[PBE+D3(BJ)] In3AlGa2S2Se4 (Cm, no. 8): mean electron effective mass = 0.13 electron masses
[revPBE] ZrTi3SO7 (Cm, no. 8): mean electron effective mass = 1.61 electron masses
[DFT (PBE)] ordered Mg0.5Zn0.5In0.5Al1.5O4 (Cm, no. 8): mean electron effective mass = 0.31 electron masses
[DFT (PBE)] Cs6OBr3Cl (R-3c, no. 167): mean electron effective mass = 0.37 electron masses